Calculated properties

Crystal & Symmetry & System & Method & Remark & Result \\
\hline
Ti$_{3}$VW$_{2}$Rh$_{3}$Ga$_{3}$ & Imm2, #44 & - & hybrid DFT (HSE06) & not the ground state & calculated band gap 0.0 eV \\
Sn3GeO8 & P-4m2 & at 10 GPa & r²SCAN+D3(BJ)-ATM & without LO-TO splitting & highest zone-center phonon frequency 860 cm⁻¹ \\
zinc-blende MgSe & F-43m & +1% biaxial strain in the (110) plane & PBEsol on HSE06 bands + spin-orbit coupling & - & electron mobility at 300 K (mean over directions) 311.9 cm²/(V s); electron mobility at 300 K (in the strained plane, on average) 315.6 cm²/(V s); electron mobility at 300 K (normal to the strained plane) 304.4 cm²/(V s); hole mobility at 300 K (mean over directions) 20.25 cm²/(V s); hole mobility at 300 K (in the strained plane, on average) 12.20 cm²/(V s); hole mobility at 300 K (normal to the strained plane) 36.37 cm²/(V s) \\
BaZn$_{2}$As$_{2}$ & P4/mmm, #123 & - & DFT (r2SCAN) & - & density 6.168 g/cm³; mean distance to the nearest neighbour 2.797 Å; lattice constant a 4.124 Å; lattice constant c 6.616 Å; mean distance from the Zn site to its 4 nearest neighbours 2.662 Å \\
LaBiO$_{4}$ & I4$_{1}$/a, #88 & using the LaSbO$_{4}$ cell parameters & DFT (PBEsol) & doubtful & mean electronic relative permittivity 5.937; long-wavelength refractive index (mean over directions) 2.437 \\
SrCa$_{5}$P$_{3}$At$_{3}$ & Cm, #8 & P = 3 GPa & LAK & - & calculated smallest direct gap 2.381 eV \\
BaCa$_{2}$SeO$_{6}$ & R$\bar{3}$, #148 & -2% equibiaxial strain in (0001) & DFT (PBEsol) & - & energy relative to the unstrained cell 9.260 meV/atom; mean in-plane stress, positive in tension -5.096 GPa \\
caesium lead bromide (CsPbBr$_{3}$) & I4/mcm, #140 & -0.8% equibiaxial strain in (110) & MACE-MPA-0 (machine-learned potential) & - & energy relative to the unstrained cell 0.716 meV/atom; mean in-plane stress, positive in tension -0.342 GPa \\
HfSnGe$_{2}$O$_{8}$ & Cmm2, #35 & - & PET-MAD-S 1.6 (machine-learned potential) & without LO-TO splitting & highest zone-center phonon frequency 827 cm⁻¹ \\
Ir$_{7}$Cd & Fm$\bar{3}$m, #225 & - & LDA (VWN) & - & calculated band gap 0.0 eV \\
MoAlB4 & P6/mmm & -2.4% uniaxial strain along [1-100] & DFT (r2SCAN) & - & volume 8 Å³ per atom \\
CoNi$_{2}$Ga & P4/mmm, #123 & - & hybrid DFT (HSE06) & - & density of states within about 0.2 eV of the Fermi level 0.322 states/eV per atom; spin polarisation near the Fermi level -17.96 %; largest spin moment on one atom 2.065 μB \\
CaSbAsO$_{6}$ & P312, #149 & - & DFT (PBEsol) & - & formation energy -1.9 eV per atom \\
Hf$_{2}$TiN$_{2}$ & R$\bar{3}$m, #166 & under +2.25% shear between [0001] and [1$\bar{1}$00] & DFT (r2SCAN) & doubtful: the average over energy may be far from the value at the Fermi level itself, and can even change the other way & density of states within about 0.2 eV of the Fermi level 0.406 states/eV per atom \\
InAl5Sb6 & R3 & - & PET-OMAD-S (machine-learned potential) & - & elastic constant C44 21.65 GPa; Poisson's ratio (Hill average) 0.282; Vickers hardness (empirical estimate) 3.813 GPa; longitudinal speed of sound in a polycrystal 4.282 km/s; transverse speed of sound in a polycrystal 2.359 km/s; elastic Debye temperature 252.2 K \\
Ga3AlPAs3 & Pmm2 & +1.5% biaxial strain in the (001) plane & GFN1-xTB (tight binding) & - & energy relative to the unstrained cell 2.658 meV/atom; mean in-plane stress, positive in tension 1.218 GPa \\